When arsenopyrite-type RuSbTe is calculated with the study of doping limits (r²SCAN+rVV10, against HSE06's band edges), the n-type doping limit below the conduction-band bottom is 0.29 eV and the p-type doping limit above the valence-band top is 0.28 eV.

We ran the study of doping limits (r²SCAN, against HSE06's band edges) on Mg30CdZnO32 (space group P4/mmm) and found that its n-type doping limit below the conduction-band bottom is 2.29 eV and its p-type doping limit above the valence-band top is 0.09 eV.

We ran the study of doping limits (r²SCAN, against HSE06's band edges) on GeO6TeZn (space group P312) and found that its n-type doping limit below the conduction-band bottom is 0.31 eV and its p-type doping limit above the valence-band top is 1.99 eV.

We ran the study of doping limits (r²SCAN, against HSE06's band edges) on La2ZnO4 (space group Pnma) and found that its n-type doping limit below the conduction-band bottom is 0.91 eV and its p-type doping limit above the valence-band top is 1.10 eV.

We ran the study of doping limits (r²SCAN, against HSE06's band edges) on h-yttrium indate and found that its n-type doping limit below the conduction-band bottom is -0.86 eV and its p-type doping limit above the valence-band top is 0.97 eV.

We ran the study of doping limits (r²SCAN+rVV10, against HSE06's band edges) on ordered Mg0.25Zn0.75O (space group Cm) and found that its n-type doping limit below the conduction-band bottom is -1.54 eV and its p-type doping limit above the valence-band top is 0.11 eV.

When strontium gallium tantalate (Sr2GaTaO6) (space group I4/m) is calculated with the study of doping limits (r²SCAN, against HSE06's band edges), the n-type doping limit below the conduction-band bottom is 1.49 eV, the p-type doping limit above the valence-band top is 1.58 eV and the lower doping limit is 1.49 eV.

We ran the study of doping limits (r²SCAN+rVV10, against HSE06's band edges) on zirconium trisulphide (ZrS3) (space group P21/m) and found that its n-type doping limit below the conduction-band bottom is -0.71 eV and its p-type doping limit above the valence-band top is -0.32 eV.

When CN2O2Tm2 (space group P-3m1) is calculated with the study of doping limits (r²SCAN, against HSE06's band edges), the n-type doping limit below the conduction-band bottom is 1.49 eV and the p-type doping limit above the valence-band top is 1.91 eV.

When Ba2InTe5Y (space group Cmc21) is calculated with the study of doping limits (r²SCAN+rVV10, against HSE06's band edges), the n-type doping limit below the conduction-band bottom is -0.26 eV, the p-type doping limit above the valence-band top is -0.13 eV and the lower doping limit is -0.26 eV.

We ran the study of doping limits (r²SCAN, against HSE06's band edges) on cotunnite HfO2 (space group Pnma) and found that its n-type doping limit below the conduction-band bottom is -0.24 eV and its p-type doping limit above the valence-band top is 1.35 eV.

We ran the study of doping limits (r²SCAN, against HSE06's band edges) on K3O6Se2Tl (space group P-3) and found that its n-type doping limit below the conduction-band bottom is 2.65 eV.

We ran the study of doping limits (r²SCAN+rVV10, against HSE06's band edges) on Cd4TeSeS2 (space group I-42m) and found that its n-type doping limit below the conduction-band bottom is -0.75 eV and its p-type doping limit above the valence-band top is -0.05 eV.

When SrAgP (space group P63/mmc) is calculated with the study of doping limits (r²SCAN, against HSE06's band edges), the n-type doping limit below the conduction-band bottom is 0.57 eV, the p-type doping limit above the valence-band top is -1.37 eV and the lower doping limit is -1.37 eV.

When Ge3SeTe2 (space group P-3m1) is calculated with the study of doping limits (r²SCAN+rVV10, against HSE06's band edges), the n-type doping limit below the conduction-band bottom is 0.508 eV.

When ordered Sn0.5Ge0.5O2 (space group Cmmm) is calculated with the study of doping limits (r²SCAN, against HSE06's band edges), the n-type doping limit below the conduction-band bottom is -1.84 eV and the p-type doping limit above the valence-band top is 0.90 eV.

We ran the study of doping limits (r²SCAN, against HSE06's band edges) on HgLi2SiTe4 (space group I-42m) and found that its n-type doping limit below the conduction-band bottom is 0.40 eV and its p-type doping limit above the valence-band top is 0.75 eV.

We ran the study of doping limits (r²SCAN, against HSE06's band edges) on BeB2C2 (space group Pmmn) and found that its n-type doping limit below the conduction-band bottom is -1.49 eV and its p-type doping limit above the valence-band top is 0.43 eV.

We ran the study of doping limits (r²SCAN, against HSE06's band edges) on Ag2HgS4Sn (space group I-42m) and found that its n-type doping limit below the conduction-band bottom is -0.12 eV and its p-type doping limit above the valence-band top is 0.33 eV.

When rhombohedral B4C (space group R-3m) is calculated with the study of doping limits (r²SCAN, against HSE06's band edges), the n-type doping limit below the conduction-band bottom is 2.40 eV and the p-type doping limit above the valence-band top is 0.47 eV.

When Be2N2Sr (space group I4/mcm) is calculated with the study of doping limits (r²SCAN, against HSE06's band edges), the n-type doping limit below the conduction-band bottom is -0.926 eV and the p-type doping limit above the valence-band top is 0.41 eV.

When TaON (space group C2/m) is calculated with the study of doping limits (r²SCAN, against HSE06's band edges), the n-type doping limit below the conduction-band bottom is 0.29 eV and the p-type doping limit above the valence-band top is 2.46 eV.

We ran the study of doping limits (r²SCAN+rVV10, against HSE06's band edges) on AgIn5Te8 (space group P-42m) and found that its n-type doping limit below the conduction-band bottom is 0.179 eV and its p-type doping limit above the valence-band top is 0.35 eV.

We ran the study of doping limits (r²SCAN, against HSE06's band edges) on AuO2Rb (space group Cmcm) and found that its n-type doping limit below the conduction-band bottom is -0.09 eV and its p-type doping limit above the valence-band top is 0.53 eV.

When Ga6O14Sr5 (space group P21/c) is calculated with the study of doping limits (r²SCAN, against HSE06's band edges), the n-type doping limit below the conduction-band bottom is 0.53 eV.

When Cl4SrZn (space group I41/a) is calculated with the study of doping limits (r²SCAN, against HSE06's band edges), the n-type doping limit below the conduction-band bottom is 1.55 eV.

When Ga4Sb2SeSn (space group I-42m) is calculated with the study of doping limits (r²SCAN+rVV10, against HSE06's band edges), the n-type doping limit below the conduction-band bottom is 0.41 eV and the p-type doping limit above the valence-band top is 0.15 eV.

When O7PbTi3 (space group P21/m) is calculated with the study of doping limits (r²SCAN, against HSE06's band edges), the n-type doping limit below the conduction-band bottom is 0.49 eV and the p-type doping limit above the valence-band top is 0.81 eV.

When O6SbScZn2 (space group R3) is calculated with the study of doping limits (r²SCAN, against HSE06's band edges), the n-type doping limit below the conduction-band bottom is 1.11 eV, the p-type doping limit above the valence-band top is 2.04 eV and the lower doping limit is 1.11 eV.

When O6Si2Zr (space group C2/c) is calculated with the study of doping limits (r²SCAN, against HSE06's band edges), the n-type doping limit below the conduction-band bottom is 0.12 eV and the p-type doping limit above the valence-band top is 1.21 eV.

When chalcopyrite-type copper indium ditelluride is calculated with the study of doping limits (r²SCAN, against HSE06's band edges), the n-type doping limit below the conduction-band bottom is 0.22 eV and the p-type doping limit above the valence-band top is -0.31 eV.

When InLuO3 (space group P63cm) is calculated with the study of doping limits (r²SCAN, against HSE06's band edges), the n-type doping limit below the conduction-band bottom is -1.05 eV, the p-type doping limit above the valence-band top is 0.94 eV and the lower doping limit is -1.05 eV.